Calculated properties

Compound & Case & Functional & F-Zn bond distance at the defect site [Å] \\
\hline
GaN (gallium(III) nitride) & F in an interstitial position adjacent to a Zn dopant on a Ga site, charge state -1, Cs symmetry & HSE06 at r²SCAN's lattice & 1.967 \\